Simulation summary

Formula; System; Theory; ⟨r(Nb–O_phenolic)⟩ [Å]; Average Nb–O distance to the hydroxo ligands [Å]; Nb–water bond distance (avg.) [Å]; Number of solute–H···OH₂ hydrogen bonds to the outer waters; n_HB accepted from outer-shell waters
[Nb(C6H4O2)(C6H5O2)(OH)2(H2O)] in water; "octahedral, singlet, ligand bound by 3 phenolic O, protonated at phenolic O; ligand, in any protonation state: catecholate"; B3LYP-D4/C-PCM with 12 explicit outer waters; 2.005; 1.903; 2.251; 4; 4